First-principles data

Crystal & Functional & Remark & Result \\
\hline
F-43m AlP(110) covered by P6$_3$/mmc MoS$_2$(0001) & r2SCAN+rVV10 & - & interfacial work of separation 0.250 J m⁻²; shortest interatomic distance across the interface 3.32 Å; interface dipole potential step ΔV 0.0622 eV \\
Fm-3m Au(100) covered by I4$_1$/amd WB(001), coincidence cell 2 & r2SCAN+rVV10 & - & interfacial work of separation 2.74 J m⁻²; shortest interatomic distance across the interface 2.14 Å; interfacial contact potential -0.459 eV \\
P4$_2$/mnm GeO$_2$(101) covered by P-1 Ca$_2$V$_2$O$_7$(001) & r2SCAN+rVV10 & - & interfacial work of separation 1.57 J m⁻²; shortest interatomic distance across the interface 1.80 Å; interface dipole potential step ΔV 0.421 eV \\
P6$_3$/mmc V$_2$AlC(0001) covered by I4$_1$/amd Sn(100), coincidence cell 4 & r2SCAN+rVV10 & - & interfacial work of separation 3.49 J m⁻²; shortest interatomic distance across the interface 2.64 Å; interfacial contact potential -0.594 eV \\
F-43m InAs(111)A covered by P-6m2 WN(0001) & r2SCAN+rVV10 & this method failed a lab check: work of separation & interfacial work of separation 3.26 J m⁻² \\
Fd-3m Ca$_2$Nb$_2$O$_7$(110) covered by P4$_2$/nmc HfO$_2$(100), coincidence cell 2 & r2SCAN+rVV10 & - & interfacial work of separation 1.90 J m⁻²; shortest interatomic distance across the interface 1.94 Å; interface dipole potential step ΔV -0.795 eV \\
Fd-3m HfMo$_2$(100) covered by P4/nmm InBi(001) & r2SCAN+rVV10 & - & interfacial work of separation 2.73 J m⁻²; shortest interatomic distance across the interface 2.89 Å; interfacial contact potential 0.608 eV \\
R-3m KPrO$_2$(0001) covered by P6$_3$/mmc Mg(0001) & r2SCAN+rVV10 & this method failed a lab check: work of separation & interfacial work of separation 0.205 J m⁻² \\